Computed values

HSE06 ΔSCF run on HfO2/SiO2 on Si(001), added Sb atom (bonded to 1 O at 2.01 Å and 2 Si at 2.54 to 2.56 Å; 0.3 Å into the Si from the Si/SiO2 interface at the channel's upper face) at a Si dangling bond (backed by two Si and one O) with Sb in place of the Si (charge 0; 0.3 Å into the Si from the Si/SiO2 interface at the channel's upper face) in a stack (remark: atoms' shifts narrowly missed their lab check; one small model of the interface) finished: difference of the Sb 3d binding energy from that of gaseous SbH3 (the solid's counted from the valence band maximum of Si, and the gas's from the vacuum level) = -7.37 eV
ωB97X-D3(BJ) run on gaseous PtHMe(cod)⁻, doublet, anion of: (1,5-cyclooctadiene)hydrido(methyl)platinum (remark: the ion is at best metastable) finished: Hirshfeld spin population on CH₃ = 0.06, Hirshfeld spin population on the 1,5-cyclooctadiene ligand = 0.60
optB88-vdW//rev-vdW-DF2 run on Si₂H₆* → 2 SiH₃* step on the Si-terminated NiSi₂(111) surface at a precoverage of 7.8 CO per nm², supercell area of 1.15 nm² (remark: the same calculation in rev-vdW-DF2 missed its lab check on clean surfaces' barriers; the surface itself rearranges; the layer rearranges into a lower form than its reference; the layer has a lower arrangement that the search missed; counts from the reactant's rearranged layer; the top may be too high, as its layer is in a higher form than the reactant's; the layer is metastable) finished: energy barrier for the surface reaction from the adsorbed initial state = 1.43 eV
HSE06-D3(BJ) on r²SCAN+rVV10 geometries run on 2L GaSe (parallel, AbbA BccB → AbbA CaaC midpoint), P = 8 GPa along the layer normal, ABC notation starting at the bottom, uppercase for anion sites (remark: not checked against measurements; sensitive to the layer spacing, which this method didn't relax) finished: enthalpy (energy) relative to the AbbA BccB stacking = 92.30 meV per unit cell
HSE06 run on GaAlSb2 (space group P-4m2), W on Ga's site, an ordered alloy (remark: spin-orbit coupling matters here, and is left out; less sure for a partly filled d or f shell; a charge may not be stable) finished: charge-state transition level (0/−1) referenced to the VBM = 0.99 eV, charge-state transition level (0/−1) under the CBM = 0.10 eV
PBEsol (partly with r²SCAN force constants) + T-matrix and Boltzmann transport run on zinc-blende GaAs (space group F-43m), interstitial Ta, charge +2, 3 unpaired electrons, no free-carrier scattering, 1e20 defects/cm³ (remark: the same calculation in r2SCAN missed its lab check on dopants that give free carriers; the defect's scattering is probably a little low; leaves out scattering by the defect's spin or reorientation) finished: phonon thermal conductivity at room temperature including only the defect's force-constant perturbation and not its mass = 22.8 W/m-K
ωB97M-V//ωB97X-D3(BJ) run on gaseous Co(vtms), name: (vinyltrimethylsilane)cobalt (remark: not checked against measurements; a ground state's spin is unsure; spin-contaminated) finished: adiabatic ionisation potential (AIP) for forming the rearranged cation = 5.40 eV
PBEsol run on α-cristobalite SiO2(101) with 4.9 single silanols per nm², band of the O-H stretch of hydrogen-bonded OH bonded to Si (the lower in wavenumber of 2 such; one mode per cell) at the reacting site after the step O-HfCl3* + glycol → O-HfCl2(OCH2CH2OH)* + HCl (earlier: HfCl4 binds at O-H and loses Cl as HCl), 1.6 nm² cell (remark: such values missed their lab check in r2SCAN+rVV10; another conformer than in r2SCAN+rVV10; the product may have lower forms) finished: harmonic frequency = 2982 cm-1
ωB97M-V//ωB97X-D3(BJ) run on e⁻ + Pd(NH₂)(acac) → Pd(NH₂)⁻ + acac DEA reaction of the free molecule, acac: acetylacetonato (remark: not checked against measurements) finished: thermochemical reaction threshold ΔE(0 K) = 1.75 eV
transition-state theory on rev-vdW-DF2//r²SCAN+rVV10 run on otherwise H-covered Ge(001)-2×1, reaction I* + H* → HI(g) (recombinative desorption) at the two atoms of one dimer (Ge-I and Sn-H), 2.56 nm² cell (remark: r2SCAN+rVV10 missed its lab check on barriers; the products lie above the transition state) finished: common logarithm of the reaction rate constant over the barrier (s⁻¹) at T = 300 °C = 2.4, common logarithm of the reaction rate constant over the barrier (s⁻¹) at T = 400 °C = 4.1, common logarithm of the reaction rate constant over the barrier (s⁻¹) at T = 500 °C = 5.3
r2SCAN run on 4H-SiC (space group P63mc), Ge on Si's site next to Mg on Si's site, on the hexagonal site of Si and the quasi-cubic site of Si, net spin 3 μB at charge +1 and 2 μB at charge 0 (remark: the pair isn't bound at some charges; such values missed their lab check) finished: FWHM at 0 K of the luminescence from electron capture by a centre of charge +1 = 0.28 eV
r2SCAN run on amorphous mixed oxide of indium, gallium and zinc in the atomic proportions 2:3:1, Ga atom (bonded to 5 O; 3.66 Å from the defect) at interstitial H (charge -1; as H on metal; nearest metals Ga at 1.5 Å, Ga at 2.4 Å, Ga at 2.8 Å, Ga at 3.1 Å and Ga at 3.3 Å) (remark: such values missed their lab check; a learned potential made the glass; usually not the lowest form at this charge; includes a lasting rearrangement of the glass) finished: gallium-71 quadrupolar coupling C_Q = 13.4 MHz, η (EFG) = 0.13
HSE06 on r²SCAN geometries run on amorphous mixed oxide of indium, gallium and zinc in the atomic proportions 1:4:1, O atom (bonded to 2 Ga and 1 Zn; to 2 Ga and 2 Zn without the defect; 2.22 Å from the defect) at an O vacancy (charge +2; the missing O was bonded to 2 Ga and 1 Zn; nearest metals Ga at 2.2 Å, Zn at 2.5 Å, Ga at 2.9 Å, Ga at 3.0 Å and Ga at 3.2 Å) (remark: such values missed their lab check; a learned potential made the glass; includes a lasting rearrangement of the glass) finished: NQCC C_Q for ¹⁷O = 6.32 MHz
LAK on r²SCAN geometries run on a-Ga-Zn-O (cation ratio Ga:Zn = 5:1), Ga atom (bonded to 4 O; 2.44 Å from the defect) at interstitial H (charge +1; as a hydroxyl; nearest metals Ga at 2.4 Å, Ga at 2.4 Å, Ga at 2.5 Å, Ga at 2.9 Å and Zn at 3.1 Å) (remark: such values missed their lab check; a learned potential made the glass) finished: gallium-71 quadrupolar coupling C_Q = -36.2 MHz
r2SCAN run on amorphous mixed oxide of indium, gallium and zinc in the atomic proportions 4:1:1, O atom (of a hydroxyl; neighbours In at 2.11 Å (which has 6 O), In at 2.29 Å (6 O), In at 2.38 Å (6 O); H at 0.980 Å; 0.98 Å from the defect) at interstitial H (charge +1; as a hydroxyl; nearest metals In at 2.4 Å, In at 2.6 Å, In at 2.7 Å, Ga at 2.8 Å and Ga at 2.8 Å) (remark: not checked against measurements; a learned potential made the glass; includes a lasting rearrangement of the glass; without the cell's charged background, about 0.2 eV higher per unit of positive charge; with the core hole its sign may differ) finished: O 1s binding energy shift without final-state effects, relative to the O average in the defect-free film = 0.40 eV, initial-state chemical shift of the O 1s XPS binding energy from the same atom's defect-free value = 1.18 eV
r²SCAN+rVV10 run on clean Ge(001)-(2×1) surface, reaction PH3(g) → PH2* + H* (dissociative adsorption; PH2 goes to the B atom and H to the Ge atom) at the two atoms of one dimer (bare Ge and bare B), 2.56 nm² supercell (remark: not checked against measurements) finished: precursor-state adsorption energy before reaction (negative = bound) = -1.39 eV, ΔE_rxn from the separated reactants to the product = -1.52 eV, energy of reaction from isolated reactants to product, at the best site identified = -1.79 eV